At the r2SCAN+rVV10 level, a (11-1) slab of BeW2S7 (C2) (remark: may be polar) shows a surface energy per unit area of 0.21 J m-2.
At the r2SCAN level, SnO with Li impurities at 10^19.6 cm⁻³, grown at 700 °C under conditions corresponding to 1 on a scale from anion-poor (0) to anion-rich (1) shows a log10 of the p-type carrier density in 1/cm³ of 19.62 and a thermodynamic supersaturation of -0.204 eV.
According to r²SCAN, SrCaSiS4 (Pnma) has a net magnetization of 0.00 μB per atom.
According to DD-RSH-CAM with spin-orbit coupling, Mg4ZnO5 (I4/m) has a computed Eg of 7.16 eV.
According to r²SCAN, a (001) slab of WMo7N12 (Cm) has a surface energy per unit area of 2.34 J m-2.
At the GGA-PBE level, a (110) slab of B2 CoAl (ISPIN = 1) shows a surface energy per unit area of 2.13 J m-2.
At the ΔSCF with r2SCAN level, the substitutional carbon complex occupying B(0,-1), B(0,0), B(1,0), N(-1,-2), N(0,-1) and N(0,-2) in hexagonal boron nitride strained by (−1, −1)% shows a triplet level above the ground state of 1.35 eV.
According to r2SCAN+D4, PtS2 (P21/c) has an energy barrier for interlayer sliding of 4.87 meV/Å^2.
At the r²SCAN level, Li2Ca3Rh7 (R-3m) (remark: the magnetic order is undecided) shows a maximum on-site magnetic moment of 0.27 Bohr magnetons, a saturation magnetisation μ_0M_s of 0.00 T, a magnitude of the spin polarisation P at the Fermi energy of 0.0 % and a lowest energy among non-FM spin configurations, referenced to FM of -1 meV per magnetic atom.
At the HSE level, CaZn3C2O8 (P21/m) shows a computed smallest valence-to-conduction band separation at the same k-point of 4.90 eV.
According to r²SCAN, KBi2F7 (R-3m) has a mean atomic volume of 16.9 Å3/atom.
At the r²SCAN level, a (112) slab of W2NiB2 (Immm) (ISPIN = 1) shows a WF of 5.01 eV.
According to GGA-PBE, KAlSi (P4/nmm) has a mass per unit volume of 2.05 g/cm^3, an E_compound − E_competing phases of -53 meV atom⁻¹, a cohesive energy of the solid of 3.06 eV per atom and a density of states at the Fermi level of 0.16 per eV per atom.
At the r²SCAN level, interstitial H in LaScCu4 (P6/mmm) shows an E_bind (single H interstitial) of 0.36 eV, a volume change on inserting one H atom of 3.0 Å3 and a change in total magnetization of the cell upon insertion of one H atom of 0.00 Bohr magnetons.
According to r2SCAN+rVV10, GdOI (Pmmn) has a computed ΔE (lowest direct gap − fundamental gap, free-standing 1L) of 0.13 eV, an isolated-layer ionization energy IE (work function if metallic) of 6.58 eV, a vacuum level offset ΔE_vac between the two sides of an isolated layer of 0.00 eV, a computed bulk-to-monolayer band-gap widening of 0.01 eV and a total magnetic moment per area of an isolated single layer of 0 μB per nm².
According to r2SCAN+rVV10, ScTaF8 (Pm-3m) has a net magnetization of 0.00 μB per atom.